Q: What does r2SCAN give for a (010) thin film of Cu2Ba3O5 (about 8 Å thick (on the ordered crystal's own axes), with Pb for the outermost Ba)?
A: The magnetic moment per atom is 0.10 μ_B/atom.

Q: What does rVV10 give for a Sb-for-Te substitution (site 1 of 4) in VTe2 (P-6m2) (4.17% Sb)?
A: The lattice parameter a is 3.681 Å, the unit cell dimension c is 27.04 Å, the mean dopant–neighbour distance over the 3 closest atoms is 2.810 Å and the lattice volume change on a per-atom basis is 0.113 %.

Q: What does r2SCAN+D3(BJ) give for a Sb-for-Cd substitution in ZnCdMg2Se4 (P3m1) (1 in 4) (remark: doubtful: the moment doesn't fit the electron count, so bands are partly filled on this k-mesh)?
A: The total magnetic moment per cell is 0.889 μ_B and the highest spin magnetic moment among all atomic sites is 0.321 μ_B.

Task: estimate the HISS result for the (101) surface of ZrMgN2 (I41/amd) (12.0 Å film).
Answer: calculated minimum direct band gap 2.817 eV

Q: What does r2SCAN give for Al2Mo2VNb3 (C2)?
A: The electronic DOS in a window of about ±0.4 eV centered on the Fermi energy is 1.046 states/eV per atom and the mixing enthalpy with respect to Ama2 V2MoAl and Ama2 Nb2MoAl is 15.18 meV per atom.

Q: What does optB88-vdW give for the neutral Ga vacancy (next to 3 As and 1 Sb) in Ga4In2As5Sb (C2) (24-atom cell, from the pure elements) (remark: doubtful: it includes the strain energy of another functional's geometry)?
A: The formation enthalpy is 1.70 eV.

Q: What does r2SCAN give for Rh5Sc6Ge (Immm)?
A: The lattice parameter a is 4.560 Å, the lattice parameter b is 6.471 Å, the unit cell dimension c is 13.78 Å, the D_calc is 7.000 g/cm3, the average nearest-neighbor distance ⟨dNN⟩ is 2.774 Å and the minimum distance between any two atoms is 2.763 Å.

Task: estimate the HSEsol result for a (100) thin film of ZnSrAsF (about 8 Å thick, with P for the outermost As).
Answer: calculated minimum direct band gap 1.811 eV

Task: estimate the r2SCAN result for Cu5Pt3 (Cmmm).
Answer: electronic DOS in a window of about ±0.4 eV centered on the Fermi energy 0.647 states/eV per atom

Q: What does r2SCAN give for the (101) surface of AgPt4 (I4/m) (9.9 Å film)?
A: The surface energy per unit area is 1.99 J m⁻².

Q: What does LDA give for ZrSrSe3 (Pnma) (remark: doubtful: it includes the strain energy of another functional's geometry)?
A: The enthalpy of formation is -1.64 eV per atom.

Q: What does PBEsol give for a neutral Rb vacancy in RbBeI3 (C2/m) (30-atom cell) (remark: doubtful: the moment doesn't fit the electron count, so bands are partly filled on this k-mesh)?
A: The total magnetic moment per cell is 0.796 μ_B and the highest spin magnetic moment among all atomic sites is 0.046 μ_B.

Q: What does PBEsol give for Rh5Ta4 (I4/mmm)?
A: The average volume per atom is 15.3 Å^3/atom.

Task: estimate the r2SCAN+D3(BJ)-ATM result for the (110) surface of Rh4IrNb5 (P4/mmm) (6.0 Å film).
Answer: workfunction 4.41 eV

Task: estimate the PBEsol result for an As-for-Se substitution in NpOSe (P4/nmm) (1 in 8) (remark: doubtful).
Answer: electronic DOS in a window of about ±0.4 eV centered on the Fermi energy 1.731 states/eV per atom and spin polarization around the Fermi energy 92.79 %

Task: estimate the HSE06 result for the neutral Sn vacancy in Sn2AgPd9 (P4/mmm) (24-atom cell, from the pure elements) (remark: doubtful: it includes the strain energy of another functional's geometry).
Answer: formation enthalpy 3.97 eV

Task: estimate the rVV10 result for the neutral Cl vacancy in Al2Te2ClI (Cm) (36-atom cell, from the pure elements).
Answer: formation enthalpy 3.39 eV

Task: estimate the PET-OMAD-S (machine-learned potential) result for Zn2Ba4PNAs2 (Pm).
Answer: polycrystalline shear wave velocity 1.778 km s⁻¹ and ΘD (elastic) 194.8 K

Task: estimate the LDA result for ScGa2AlO6 (C2/c).
Answer: calculated band gap Eg 3.06 eV

Task: estimate the AM05 result for a neutral Sc antisite on the Pt site in AuPt2Sc3 (P4/mmm) (24-atom cell) (remark: doubtful: the average over energy may be far from the value at the Fermi level itself, and can even change the other way).
Answer: electronic DOS in a window of about ±0.4 eV centered on the Fermi energy 0.771 states/eV per atom

Q: What does HSE06 give for AlLuZnSeTe3 (P1)?
A: The calculated band gap Eg is 1.85 eV.

Task: estimate the PBEsol result for HgZnMg2SSe3 (Pm).
Answer: D_calc 4.858 g/cm3, average nearest-neighbor distance ⟨dNN⟩ 2.460 Å, lattice parameter a 6.723 Å, lattice parameter b 4.130 Å, unit cell dimension c 7.185 Å and lattice parameter β (conventional cell) 90.03 deg

Task: estimate the PET-OMAD-S (machine-learned potential) result for the neutral Zn vacancy (8-fold site) in Zn9Cu2Ca (P6/mmm) (36-atom cell, from the pure elements).
Answer: formation enthalpy 0.96 eV

Task: estimate the LDA result for the (11-20) surface of ZnV4C2S (P-6m2) (4.5 Å film).
Answer: workfunction 4.82 eV

Q: What does rVV10 give for a sheet of WMo2S3Te3 (Cm) (1 layer) (remark: doubtful)?
A: The conduction band minimum below the vacuum level is 4.91 eV.

Task: estimate the WC result for a S-for-Br substitution in KHBr2 (I4/mcm) (1 in 16).
Answer: ΔE_sub 2.48 eV

Q: What does r2SCAN give for the (110) surface of BiCa2F (P21/c) (10.6 Å film)?
A: The conduction band minimum below the vacuum level is 2.81 eV.

Q: What does HSE06 give for KIn5S8 (C2/m)?
A: The calculated largest eigenvalue gap in the neighborhood of the Fermi level is 2.409 eV and the calculated gap between the highest occupied and lowest unoccupied levels is 2.409 eV.

Q: What does r2SCAN+SOC give for the (100) surface of Ag8Sb (I4/mmm) (17.4 Å film)?
A: The workfunction is 4.03 eV.

Q: What does PBEsol give for a Sn-for-Ga substitution (site 2 of 2) in Ga2MnO4 (I-4) (1 in 10) (remark: doubtful: the moment doesn't fit the electron count, so bands are partly filled on this k-mesh)?
A: The total magnetic moment per cell is 24.96 μ_B and the highest spin magnetic moment among all atomic sites is 4.074 μ_B.

Task: estimate the HSE06 result for the (001) surface of Nb5Ru6Pt (Immm) (12.7 Å film).
Answer: electronic DOS in a window of about ±0.2 eV centered on the Fermi energy 0.520 states/eV per atom

Task: estimate the MS1 result for the (001) surface of YScPd (Pnma) (16.6 Å film).
Answer: workfunction 2.75 eV